crystal & symmetry & theory & lowest Γ-point phonon frequency excluding acoustic modes (imaginary reported as negative) [cm-1] \\
\hline
Na2ScSbSe4 & P2/m & MACE-MPA-0 (machine-learned potential) & 61.31 \\
Cu2InAlS4 & I-42m & r²SCAN+D3(BJ)-ATM & 72.83 \\